First-principles data

Gd2Ni2Cl (P63/mmc) by DFT-HSE06 -> theoretical E_gap 0.00 eV
SiSe (Cmc21, #36) by G0W0 with spin-orbit coupling -> theoretical E_gap 1.37 eV
AgCuHgSiS4 (I-4, #82) by DFT-HSE06 -> theoretical E_gap 1.98 eV
SrSi2O5 (Cmce) by G0W0 with spin-orbit coupling -> theoretical E_gap 7.66 eV
Ga6MoO12 (R-3, #148) by DFT-HSE06 -> theoretical E_gap 3.68 eV
CuHg2AlTe4 (I-42m) by DFT-HSE06 -> theoretical E_gap 0.98 eV
tellurantimony (Sb2Te3) by DFT-HSE06 -> theoretical E_gap 0.64 eV; vs experiment: band gap = 0.3 eV (rhombohedral)
Sr2PrInTe5 (Cmc21, #36) by r2SCAN+rVV10 (remark: 4f levels left out) -> theoretical E_gap 1.19 eV
GaAl2Te3 (C2/m, #12) by DFT-HSE06 -> theoretical E_gap 2.24 eV
Ag3Hg2In3Te8 (P-4, #81) by G0W0 with spin-orbit coupling -> theoretical E_gap 0.39 eV
HfSe3 (P21/m, #11), start: HSE06 by GW (G0W0@HSE06) -> theoretical E_gap 1.00 eV; vs experiment: optical gap = 1.02 eV (ZrSe3 type, diffuse reflectance spectroscopy)
pyroxene-type BiGaO3 by DD-r2SCANH with spin-orbit coupling -> theoretical E_gap 3.61 eV